PBEsol ΔSCF on r2SCAN+rVV10 geometries run on α-cristobalite SiO2(101) with 4.9 single silanols per nm², C atom (in C12H34HfN4; bonded to 3 H and N; C-N 1.48 Å; one of 3 alike) of reacted Hf(NEtMe)4 (turned into C12H34HfN4 (with H2 from the slab, on O)), coverage 0.61 per nm² (remark: its lab check passed, but had no case like this; other products may be lower) finished: C 1s XPS binding energy referred to the vacuum level of the surface before adsorption and calibrated to a single measured peak = 291.34 eV
r2SCAN ΔSCF on r2SCAN+rVV10 geometries run on bare Ru(0001), C atom (bonded to H, O and C, and to 2 Ru of the surface) of intact adsorbed MeCHO, coverage 0.99 per nm² (remark: at best metastable, as a reacted form is lower) finished: C 1s XPS peak position on a Fermi-referenced binding-energy scale calibrated with one measured line = 285.60 eV
PBEsol ΔSCF on r2SCAN+rVV10 geometries run on F/a-Al2O3 at 7.2 F atoms nm⁻², C atom (in C2H6In; bonded to 3 H and In; one of 2 alike) of reacted InMe3 (split into C2H6In (on F) and CH3 (on Al)), θ = 0.90 nm⁻² (remark: its lab check passed, but had no case like this; one small patch, and a learned potential made the glass; the surface is metastable, as it has a lower form; other products may be lower) finished: C 1s XPS binding energy referred to the vacuum level of the surface before adsorption and calibrated to a single measured peak = 291.07 eV
r2SCAN ΔSCF on r2SCAN+rVV10 geometries run on clean TiN(100), C atom (bonded to H and 2 C, and to Ti of the surface; C-C 1.36 to 1.48 Å, C-surface Ti 2.74 Å; one of 2 alike) of intact adsorbed pyridine, θ = 0.86 nm⁻² (remark: its lab check passed, but had no case like this) finished: C 1s XPS peak position on a Fermi-referenced binding-energy scale calibrated with one measured line = 284.47 eV